{"formula": "MgIn2Se4", "sg": "R-3m", "xc": "r2SCAN+rVV10", "lattice thermal conductivity along the most conductive direction at room temperature (dispersion-corrected r2SCAN) [W/m-K]": 8.9}
{"formula": "trigonal WSeS", "sg": "P-3m1", "case": "temperature: 300", "xc": "r2SCAN+rVV10", "lattice thermal conductivity along the most conductive direction at room temperature (dispersion-corrected r2SCAN) [W/m-K]": 107.7, "directionally averaged lattice thermal conductivity κl at room temperature for a monoisotopic composition (Peierls–Boltzmann equation, r2SCAN) [W/m-K]": 89.12, "four-phonon scattering fraction for heat-carrying modes at room temperature from the Boltzmann transport equation with r2SCAN [%]": 4.0, "mean free path above which phonons carry half of the heat at room temperature (Boltzmann transport, r²SCAN) [nm]": 285.5, "r2SCAN-BTE κl ∥ a at room temperature [W/m-K]": 107.68, "lattice contribution to the thermal conductivity along b at room temperature (Boltzmann transport, r2SCAN meta-GGA) [W/m-K]": 107.68}
{"formula": "AlSiSe", "sg": "R-3m", "case": "temperature: 300", "xc": "r2SCAN+rVV10", "lattice thermal conductivity along the most conductive direction at room temperature (dispersion-corrected r2SCAN) [W/m-K]": 37.4, "directionally averaged lattice thermal conductivity κl at room temperature for a monoisotopic composition (Peierls–Boltzmann equation, r2SCAN) [W/m-K]": 28.44, "four-phonon scattering fraction for heat-carrying modes at room temperature from the Boltzmann transport equation with r2SCAN [%]": 7.4, "mean free path above which phonons carry half of the heat at room temperature (Boltzmann transport, r²SCAN) [nm]": 92.5, "r2SCAN-BTE κl ∥ a at room temperature [W/m-K]": 37.43, "lattice contribution to the thermal conductivity along b at room temperature (Boltzmann transport, r2SCAN meta-GGA) [W/m-K]": 37.43}
{"formula": "trigonal Mo2SiSe2S4", "sg": "P-3m1", "case": "temperature: 300", "xc": "r2SCAN+rVV10", "lattice thermal conductivity along the most conductive direction at room temperature (dispersion-corrected r2SCAN) [W/m-K]": 55.7, "directionally averaged lattice thermal conductivity κl at room temperature for a monoisotopic composition (Peierls–Boltzmann equation, r2SCAN) [W/m-K]": 41.39, "four-phonon scattering fraction for heat-carrying modes at room temperature from the Boltzmann transport equation with r2SCAN [%]": 2.2, "mean free path above which phonons carry half of the heat at room temperature (Boltzmann transport, r²SCAN) [nm]": 116.6, "r2SCAN-BTE κl ∥ a at room temperature [W/m-K]": 55.73, "lattice contribution to the thermal conductivity along b at room temperature (Boltzmann transport, r2SCAN meta-GGA) [W/m-K]": 55.73}
{"formula": "WMoSeS3", "sg": "P3m1", "case": "temperature: 300", "xc": "r2SCAN+rVV10", "lattice thermal conductivity along the most conductive direction at room temperature (dispersion-corrected r2SCAN) [W/m-K]": 105.9, "directionally averaged lattice thermal conductivity κl at room temperature for a monoisotopic composition (Peierls–Boltzmann equation, r2SCAN) [W/m-K]": 86.86, "four-phonon scattering fraction for heat-carrying modes at room temperature from the Boltzmann transport equation with r2SCAN [%]": 2.4, "mean free path above which phonons carry half of the heat at room temperature (Boltzmann transport, r²SCAN) [nm]": 220.4, "r2SCAN-BTE κl ∥ a at room temperature [W/m-K]": 105.85, "lattice contribution to the thermal conductivity along b at room temperature (Boltzmann transport, r2SCAN meta-GGA) [W/m-K]": 105.85}
{"formula": "W2SeS3", "sg": "P-6m2", "case": "temperature: 300", "xc": "r2SCAN+D4", "lattice thermal conductivity along the most conductive direction at room temperature (dispersion-corrected r2SCAN) [W/m-K]": 147.3, "directionally averaged lattice thermal conductivity κl at room temperature for a monoisotopic composition (Peierls–Boltzmann equation, r2SCAN) [W/m-K]": 124.47, "four-phonon scattering fraction for heat-carrying modes at room temperature from the Boltzmann transport equation with r2SCAN [%]": 4.0, "mean free path above which phonons carry half of the heat at room temperature (Boltzmann transport, r²SCAN) [nm]": 316.5, "r2SCAN-BTE κl ∥ a at room temperature [W/m-K]": 147.34, "lattice contribution to the thermal conductivity along b at room temperature (Boltzmann transport, r2SCAN meta-GGA) [W/m-K]": 147.34}
{"formula": "hexagonal Si2AsP", "sg": "P-6m2", "case": "temperature: 300", "xc": "r2SCAN+rVV10", "lattice thermal conductivity along the most conductive direction at room temperature (dispersion-corrected r2SCAN) [W/m-K]": 105.8, "directionally averaged lattice thermal conductivity κl at room temperature for a monoisotopic composition (Peierls–Boltzmann equation, r2SCAN) [W/m-K]": 73.04, "four-phonon scattering fraction for heat-carrying modes at room temperature from the Boltzmann transport equation with r2SCAN [%]": 11.0, "mean free path above which phonons carry half of the heat at room temperature (Boltzmann transport, r²SCAN) [nm]": 206.2, "r2SCAN-BTE κl ∥ a at room temperature [W/m-K]": 105.82, "lattice contribution to the thermal conductivity along b at room temperature (Boltzmann transport, r2SCAN meta-GGA) [W/m-K]": 105.82}
{"formula": "AlVTe2O8", "sg": "P21/c", "xc": "r2SCAN+D4", "lattice thermal conductivity along the most conductive direction at room temperature (dispersion-corrected r2SCAN) [W/m-K]": 3.8}
{"formula": "Ga2Si3Se2", "sg": "P-3m1", "case": "temperature: 300", "xc": "r2SCAN+rVV10", "lattice thermal conductivity along the most conductive direction at room temperature (dispersion-corrected r2SCAN) [W/m-K]": 35.2, "directionally averaged lattice thermal conductivity κl at room temperature for a monoisotopic composition (Peierls–Boltzmann equation, r2SCAN) [W/m-K]": 26.01, "four-phonon scattering fraction for heat-carrying modes at room temperature from the Boltzmann transport equation with r2SCAN [%]": 8.2, "mean free path above which phonons carry half of the heat at room temperature (Boltzmann transport, r²SCAN) [nm]": 156.5, "r2SCAN-BTE κl ∥ a at room temperature [W/m-K]": 35.19, "lattice contribution to the thermal conductivity along b at room temperature (Boltzmann transport, r2SCAN meta-GGA) [W/m-K]": 35.19}
{"formula": "trigonal NiPtS2Br2", "sg": "P-3m1", "case": "temperature: 300", "xc": "r2SCAN+rVV10", "remark": "without scattering by spins", "lattice thermal conductivity along the most conductive direction at room temperature (dispersion-corrected r2SCAN) [W/m-K]": 39.4, "directionally averaged lattice thermal conductivity κl at room temperature for a monoisotopic composition (Peierls–Boltzmann equation, r2SCAN) [W/m-K]": 27.12, "r2SCAN-BTE κl ∥ a at room temperature [W/m-K]": 39.40, "lattice contribution to the thermal conductivity along b at room temperature (Boltzmann transport, r2SCAN meta-GGA) [W/m-K]": 39.40, "κL,c(300 K) from DFT (r2SCAN) + phonon BTE [W/m-K]": 0.85}
{"formula": "CaI2", "sg": "P-3m1", "case": "temperature: 300", "xc": "r2SCAN+rVV10", "lattice thermal conductivity along the most conductive direction at room temperature (dispersion-corrected r2SCAN) [W/m-K]": 3.0, "directionally averaged lattice thermal conductivity κl at room temperature for a monoisotopic composition (Peierls–Boltzmann equation, r2SCAN) [W/m-K]": 2.26, "four-phonon scattering fraction for heat-carrying modes at room temperature from the Boltzmann transport equation with r2SCAN [%]": 17.0, "mean free path above which phonons carry half of the heat at room temperature (Boltzmann transport, r²SCAN) [nm]": 17.8, "r2SCAN-BTE κl ∥ a at room temperature [W/m-K]": 3.01, "lattice contribution to the thermal conductivity along b at room temperature (Boltzmann transport, r2SCAN meta-GGA) [W/m-K]": 3.01}